According to optB86b-vdW, a (100) slab of monoclinic Zn2Au2Pd5 [C2/m] (11.2 Å thick) has a density of states N(E) averaged over approximately E_F ± 0.2 eV of 0.532 states/eV per atom.

According to r2SCAN+D3(BJ)-ATM, a (110) slab of cubic CaLi2Ge [Fm-3m] (13.9 Å thick) has a density of states N(E) averaged over approximately E_F ± 0.2 eV of 0.078 states/eV per atom.

According to r2SCAN+rVV10, a (001) slab of orthorhombic Co6Ti5Sc [Immm] (18.9 Å thick) (remark: doubtful) has a density of states N(E) averaged over approximately E_F ± 0.2 eV of 0.541 states/eV per atom, a spin polarisation near the Fermi level of 32.89 % and a maximum local spin moment of 1.394 μ_B.

According to r2SCAN+SOC, a (110) slab of monoclinic InAuMgCa [C2/m] (12.4 Å thick) has a density of states N(E) averaged over approximately E_F ± 0.2 eV of 0.531 states/eV per atom.

At the r2SCAN+SOC level, a (100) slab of tetragonal Al2AuBaGe [I4mm] (6.6 Å thick) shows a density of states N(E) averaged over approximately E_F ± 0.2 eV of 0.428 states/eV per atom.

At the DFT-r2SCAN level, a (10-10) slab of Zn2Cu7 (with a thickness of about 12 Å) shows a density of states N(E) averaged over approximately E_F ± 0.2 eV of 0.346 states/eV per atom.

At the DFT-r2SCAN level, a (001) slab of monoclinic Hf2Y2N3 [C2/m] (10.9 Å thick) shows a density of states N(E) averaged over approximately E_F ± 0.2 eV of 0.457 states/eV per atom.

According to r2SCAN+SOC, a (11-20) slab of trigonal Al2ZnAu2La [P-3m1] (4.4 Å thick) has a density of states N(E) averaged over approximately E_F ± 0.2 eV of 0.619 states/eV per atom.

According to DFT-r2SCAN, a (110) slab of tetragonal VHf4N4 [I4/m] (4.9 Å thick) has a density of states N(E) averaged over approximately E_F ± 0.2 eV of 0.714 states/eV per atom.

According to DFT-HSE06, a (110) slab of cubic Mg3Ba [Fm-3m] (5.5 Å thick) (remark: doubtful) has a density of states N(E) averaged over approximately E_F ± 0.2 eV of 0.760 states/eV per atom.

According to MS-B86bl, a (010) slab of orthorhombic BiPd2 [Cmc2_1] (18.2 Å thick) has a density of states N(E) averaged over approximately E_F ± 0.2 eV of 0.410 states/eV per atom.

At the DFT-PBEsol level, a (100) slab of tetragonal Ru2NdGe2 [I4/mmm] (4.2 Å thick) shows a density of states N(E) averaged over approximately E_F ± 0.2 eV of 1.105 states/eV per atom.

At the DFT-r2SCAN level, a (100) slab of tetragonal Bi2Mg4N [I4/mmm] (4.3 Å thick) (remark: doubtful) shows a density of states N(E) averaged over approximately E_F ± 0.2 eV of 0.321 states/eV per atom.

At the DFT-PBEsol level, a (111) slab of cubic In2Ni6C [Fm-3m] (13.0 Å thick) shows a density of states N(E) averaged over approximately E_F ± 0.2 eV of 0.588 states/eV per atom.

At the DFT-PBEsol level, a (100) slab of tetragonal RuMnCaSi2 [I-4m2] (4.0 Å thick) shows a density of states N(E) averaged over approximately E_F ± 0.2 eV of 0.584 states/eV per atom, a spin polarisation near the Fermi level of 5.52 % and a maximum local spin moment of 3.411 μ_B.

At the TM level, a (100) slab of tetragonal PdBaP [I4_1md] (4.4 Å thick) (remark: doubtful) shows a density of states N(E) averaged over approximately E_F ± 0.2 eV of 0.501 states/eV per atom.